* In<sub>2</sub>P<sub>2</sub>S<sub>2</sub>SeTe<sub>5</sub> in P1, +1% uniaxial deformation along [010], cell otherwise fixed: GGA-PBEsol (remark: doubtful) direction-averaged optical dielectric constant 12.04, directionally averaged long-wavelength refractive index 3.469